1. Br2 Nb1 S1 Se1 [P-1], ultrathin sheet, 2 layers: HSE06@PBE ionization energy 5.47 eV